First-principles data

rev-vdW-DF2 predicts that the band of the Si-O stretch of O bonded to Mo and Si (mixed with the Mo-O stretch of O bonded to Mo and Si; one mode per cell) at the reacting site before the step O-MoCl3(OH)* + H2O → O-MoCl2(OH)2* + HCl (earlier: MoCl5 binds at O-H and loses Cl as HCl, then H2O replaces the grafted group's Cl with OH, releasing HCl) on α-cristobalite SiO2(101) surface with 4.9 single silanol groups per nm² (1.6 nm² cell) (remark: such values missed their lab check in r2SCAN+rVV10) has a harmonic wavenumber of 943 cm-1.